Q: What does an independent-particle absorption spectrum (r2SCAN+rVV10, shifted to HSE06's gap) give for ordered CdGe$_{0.5}$Si$_{0.5}$As$_{2}$ [I$\bar{4}$, tetragonal] (gap: HSE06, wavelength: 827, thickness: 500)?
A: The calculated height of the onset of absorption above the band gap is 0.24 eV, the spread of the onset of absorption between polarisations is 0.22 eV, the absorption coefficient at 827 nm is 2.60 per μm, the limiting solar efficiency of a film 500 nm thick is 26.4 %, the refractive index at 827 nm is 3.81 and the birefringence at 827 nm is 0.010.

Task: estimate the an independent-particle absorption spectrum (r2SCAN+rVV10, shifted to HSE06's gap) result for Ag$_{3}$Au$_{3}$S$_{6}$Sb$_{2}$ [P1, triclinic] (gap: HSE06, wavelength: 589, thickness: 500).
Answer: calculated height of the onset of absorption above the band gap 0.55 eV, spread of the onset of absorption between polarisations 0.18 eV, absorption coefficient at 589 nm 0.43 per μm, limiting solar efficiency of a film 500 nm thick 14.0 %, refractive index at 589 nm 3.62 and birefringence at 589 nm 0.362